Computed values

Calculations on an F atom (in ClF, which has no bond to the surface; bonded to Cl) of reacted ClF3 (split into ClF2 (on La) and F (on La)) on hydroxyl-terminated hexagonal La$_{2}$O$_{3}$(0001) with a surface OH density of 10.0 nm⁻² (surface concentration Γ = 0.83 nm⁻²) with r2SCAN on r2SCAN+rVV10 geometries (remark: one of several forms of this termination; the surface is metastable, as it has a lower form; other products may be lower; a little less sure, as it converged slowly) yield a Bader charge of F with the core hole (hole charge included) of 0.08 e and a ΔN$_{Bader}$ of the adsorbate (core-hole state minus ground state, overestimates charge transfer) of 0.19. Calculations on an F atom (in F5W; bonded to W; F-W 1.89 Å) of the adsorbed product of the step S-H* + WF6 → S-WF5* + HF on Ge(100)-(2×1), with one SH and one H on each dimer, and every SH on the same side of the row (coverage 0.78 per nm²) with r2SCAN on r2SCAN+rVV10 geometries (remark: the product may have lower forms) yield an atoms-in-molecules (AIM) charge on F in the ground state of -0.61 e.